r²SCAN gives In5GaSb5As (space group P3m1) (-0.75% biaxial strain in the (0001) plane) an energy relative to the unstrained cell of 1.191 meV/atom and a mean in-plane stress, positive in tension of -0.762 GPa.
SevenNet-0 (machine-learned potential) gives Ge5Se7 (space group C2/m, no. 12) (under uniaxial strain of +3% in the [100] direction, other dimensions fixed) an energy relative to the unstrained cell of 2.465 meV/atom and a uniaxial stress, positive in tension of 1.001 GPa.
PET-MAD-S 1.6+D3(BJ) (machine-learned potential) gives hexagonal zinc(II) selenide (-2.25% uniaxial deformation along [1-100]) an energy relative to the unstrained cell of 2.788 meV/atom and a uniaxial stress, positive in tension of -1.775 GPa.
PET-MAD-S 1.6 (machine-learned potential) predicts that Pb3CdSe2Te2 (space group R-3m, no. 166) (biaxially strained by +1.5% in the (11-20) plane) has an energy relative to the unstrained cell of 2.369 meV/atom and a mean in-plane stress, positive in tension of 0.814 GPa.
PET-OMat-S (machine-learned potential) gives MoRu2 (space group C2/m) (+1% uniaxial strain along [100]) an energy relative to the unstrained cell of 1.426 meV/atom and a uniaxial stress, positive in tension of 3.110 GPa.
PET-OMat-S (machine-learned potential) predicts that Pt9AuSn2 (space group P4/mmm, no. 123) (+3% (001) biaxial strain, out-of-plane dimension fixed) has an energy relative to the unstrained cell of 34.09 meV/atom and a mean in-plane stress, positive in tension of 10.19 GPa.
vdW-DF-cx gives NaHCl2 (space group Pnnm, no. 58) (+4.5% uniaxial deformation along [010]) an energy relative to the unstrained cell of 2.557 meV/atom and a uniaxial stress, positive in tension of 0.886 GPa.
PET-OMat-S (machine-learned potential) predicts that AuCu3 (space group I4/mmm, no. 139) (+3% uniaxial deformation along [001]) has an energy relative to the unstrained cell of 2.587 meV/atom and a uniaxial stress, positive in tension of 2.185 GPa.
SevenNet-0 (machine-learned potential) predicts that Pb2CdS3 (space group I4/mmm, no. 139) (biaxially strained by +1% in the (110) plane) has an energy relative to the unstrained cell of 1.395 meV/atom and a mean in-plane stress, positive in tension of 0.841 GPa.
r²SCAN gives In3VO7 (space group R3m) (+2% biaxial strain in the (0001) plane) an energy relative to the unstrained cell of 2.597 meV/atom and a mean in-plane stress, positive in tension of 1.622 GPa.
PET-OMat-S (machine-learned potential) predicts that Sr2RhCoSi2 (space group P-4m2, no. 115) (biaxially strained by +2.4% in the (001) plane) has an energy relative to the unstrained cell of 3.224 meV/atom and a mean in-plane stress, positive in tension of 2.461 GPa.
PBEsol predicts that CaAuSb (space group P6_3mc, no. 186) (biaxially strained by +0.8% in the (10-10) plane) has an energy relative to the unstrained cell of 0.838 meV/atom and a mean in-plane stress, positive in tension of 0.722 GPa.
PBEsol predicts that ordered Cd0.75Zn0.25S0.25Se0.75 (space group P3m1, no. 156) (+1.5% uniaxial deformation along [1-100]) has an energy relative to the unstrained cell of 0.714 meV/atom and a uniaxial stress, positive in tension of 0.665 GPa.
PET-MAD-S 1.6+D3(BJ) (machine-learned potential) predicts that tellurium dioxide (space group C2/c, no. 15) (+1.5% shear deformation between [100] and [010]) has an energy relative to the unstrained cell of 0.158 meV/atom and a shear stress of 0.231 GPa.
PET-OMat-S (machine-learned potential) gives FeTi2Si2 (space group C2/m, no. 12) (biaxially strained by -2% in the (001) plane) an energy relative to the unstrained cell of 11.34 meV/atom and a mean in-plane stress, positive in tension of -6.787 GPa.
r2SCAN+rVV10 gives ordered Mo0.75W0.25O3 (space group Cm, no. 8) (biaxially strained by +3% in the (001) plane) an energy relative to the unstrained cell of 16.23 meV/atom and a mean in-plane stress, positive in tension of 6.698 GPa.
PBEsol predicts that HfVMo2N4 (space group P3m1, no. 156) (biaxially strained by -1% in the (0001) plane) has an energy relative to the unstrained cell of 4.068 meV/atom and a mean in-plane stress, positive in tension of -6.546 GPa.
bond-order (force field) gives CdZnTe2 (space group Pna21) (-2.4% uniaxial strain along [001]) an energy relative to the unstrained cell of 3.771 meV/atom and a uniaxial stress, positive in tension of -1.638 GPa.
r2SCAN+D3(BJ) predicts that ordered Hf0.2Ti0.8S2 (space group P-3m1, no. 164) (biaxially strained by -1.5% in the (0001) plane) has an energy relative to the unstrained cell of 5.787 meV/atom and a mean in-plane stress, positive in tension of -2.916 GPa.
rev-vdW-DF2 predicts that GeSbTe3 (space group R3m) (+4.5% biaxial strain in the (0001) plane, other dimensions held) (remark: doubtful) has an energy relative to the unstrained cell of 31.38 meV/atom.
PET-OMAD-S (machine-learned potential) predicts that wurtzite GaAs (space group P63mc) (+3% biaxial strain in the (11-20) plane, other dimensions held) has an energy relative to the unstrained cell of 18.80 meV/atom and a mean in-plane stress, positive in tension of 4.097 GPa.
PET-OMat-S (machine-learned potential) gives delafossite LaCuO2 (biaxially strained by +1.6% in the (10-10) plane) an energy relative to the unstrained cell of 5.311 meV/atom and a mean in-plane stress, positive in tension of 2.829 GPa.
CHGNet 0.3.0 (machine-learned potential) predicts that WMo3VC5 (space group Amm2) (+2% uniaxial strain along [001]) has an energy relative to the unstrained cell of 3.326 meV/atom and a uniaxial stress, positive in tension of 5.156 GPa.
r²SCAN predicts that Pb4SnS2Se3 (space group R-3m) (+2% biaxial strain in the (0001) plane) has an energy relative to the unstrained cell of 5.197 meV/atom and a mean in-plane stress, positive in tension of 1.499 GPa.